DFT results

| crystal | space group | system | method | result | experiment |
|---|---|---|---|---|---|
| tetragonal lead fluoride (PbF4) | No. 139 | - | HSEsol | calculated band gap 3.83 eV | - |
| vanadium rhenium sulfide (VReS4) | - | 2D sheet, strained -2% along both in-plane axes | r2SCAN meta-GGA | calculated band gap 1.52 eV | - |
| rock-salt CV | - | - | AM05 | C44 195.2 GPa; Poisson's ratio from the Hill-averaged bulk and shear moduli 0.220; polycrystalline P-wave velocity 10.24 km/s; isotropic aggregate VS 6.136 km/s; elastic Debye temperature θD 980.6 K | Poisson's ratio = 0.22 (cubic) |
| In4O4TeSe | Cmmm | - | DFT (PBE) | near-Fermi-level density of states (DOS, window half-width ≈ 0.2 eV) 0.215 states/eV per atom | - |